amorphous multicomponent oxide with In, Ga and Zn cations in a mole ratio of 2:1:3, O atom (bonded to 1 In, 1 Ga and 2 Zn; 2.73 Å from the defect) at an O vacancy (charge 0; the missing O was bonded to 2 In and 1 Zn; nearest metals In at 2.0 Å, Zn at 2.3 Å, In at 2.6 Å, Zn at 2.6 Å and In at 3.0 Å) by DFT-r2SCAN (remark: not checked against measurements; a learned potential made the glass; it may ionize in a larger cell; with the core hole its sign may differ) -> initial-state O 1s binding energy relative to the average for oxygen in the defect-free film 0.71 eV, initial-state ΔBE(O 1s) vs. the same atom without the defect 0.22 eV
amorphous oxide of In and Zn in the atomic ratio 1:2, O atom (bonded to 1 In and 3 Zn; 3.96 Å from the defect) at interstitial H (charge -1; as a hydroxyl; nearest metals Zn at 2.3 Å, Zn at 2.4 Å, In at 2.8 Å, Zn at 3.0 Å and In at 3.0 Å) by DFT-r2SCAN (remark: not checked against measurements; a learned potential made the glass; it may ionize in a larger cell; metals trap two of the electrons, and in HSE06 such forms are almost never as stable as charge +1; without the cell's charged background, about 0.2 eV higher per unit of positive charge; with the core hole its sign may differ) -> initial-state O 1s binding energy relative to the average for oxygen in the defect-free film 0.42 eV, initial-state ΔBE(O 1s) vs. the same atom without the defect 0.06 eV